DFT results

The neutral point defect Nᵢ in θ-TaN (cell size N_atoms = 36) was studied in DFT (PBE), where its near-Fermi-level density of states (DOS, window half-width ≈ 0.4 eV) equals 0.106 states/eV per atom.
Within DFT (PBE), a neutral In-on-Al antisite in Cu2InAlO4 [P2/m] (under -0.8% of biaxial strain in the (001) plane ({0001} on the underlying hexagonal axes), 32-atom cell) is found to have a mean outward displacement of first-shell atoms from the defect site of 0.199 angstrom and a maximum atomic displacement in the host lattice of 0.223 angstrom.